{"compound": "silicon carbide", "space_group": "P6₃mc", "system": "Si-site Ga at the Si-core 90° partial (Shockley type, basal plane), 4H polytype, Burgers vector 1/3⟨1-100⟩, line along ⟨11-20⟩, glide plane (0001), core structure: glide set, with the double-period reconstruction, one defect per 12.3 Å of line", "method": "r2SCAN meta-GGA", "shortest interatomic distance from Ga in the bulk crystal (charge state -1) [Å]": 2, "q_Löwdin(Ga), bulk, defect charge -1 [e]": 0.53}
{"compound": "interstitially incorporated Ga in amorphous Al₂O₃", "system": "charge +3 e, most stable site in each amorphous cell, cell-averaged", "method": "r2SCAN meta-GGA", "remark": "this method missed its lab check; a learned potential made the glass", "NN distance around Ga [Å]": 1.82}
{"compound": "tungsten", "space_group": "Im3̄m", "system": "Ga solute substituting for W at the screw dislocation with Burgers vector 1/2⟨111⟩, slip vector 1/2⟨111⟩, line sense along ⟨111⟩, one defect per 8.2 Å of dislocation length", "method": "DFT (PBEsol)", "Ga nearest-neighbour distance in bulk [Å]": 2.75, "Lowdin charge of Ga, bulk [e]": -0.79}
{"compound": "interstitial Ga in a bond-switching model of normal-density amorphous SiO₂", "system": "charge +1 e, most stable site in each amorphous cell, cell-averaged", "method": "r2SCAN meta-GGA", "remark": "this method missed its lab check; the glass is a bond-switching model", "NN distance around Ga [Å]": 2.51}
{"compound": "extra Ga atom in OSG (SiCOH) with a methyl group on every Si", "system": "charge 0 e, most stable site in each amorphous cell, cell-averaged", "method": "r2SCAN meta-GGA", "remark": "this method missed its lab check; the glass is a bond-switching model", "NN distance around Ga [Å]": 2.69}
{"compound": "interstitial Ga atom in amorphous SiOC with 9% C and no H", "system": "charge +1 e, most stable site in each amorphous cell, cell-averaged", "method": "r2SCAN meta-GGA", "remark": "this method missed its lab check; the glass is a bond-switching model", "NN distance around Ga [Å]": 2.46}
{"compound": "Ge", "space_group": "Fd-3m", "system": "Ga on Ge's site at the 90° Shockley partial, Burgers vector 1/6⟨112⟩, line along ⟨110⟩, glide plane (111), core structure: glide set, with the double-period reconstruction, one defect per 16.1 Å of line", "method": "r2SCAN meta-GGA", "shortest bond length of Ga at the dislocation core in the -1 charge state [Å]": 2.46, "Löwdin charge on Ga at the dislocation core in charge state -1 [e]": -0.10, "core-centre distance of the minimum-energy site, charge -1 [Å]": 4.3, "excess Voronoi volume of its most stable site in the clean dislocation core, for charge state -1 [%]": 7.2}
{"compound": "additional gallium atom in an amorphous SiBCN matrix containing 8% hydrogen", "system": "charge 0 e, most stable site in each amorphous cell, cell-averaged", "method": "r2SCAN meta-GGA", "remark": "this method missed its lab check; the glass is a bond-switching model; the guest binds to a flaw of the glass in some cells", "NN distance around Ga [Å]": 1.94}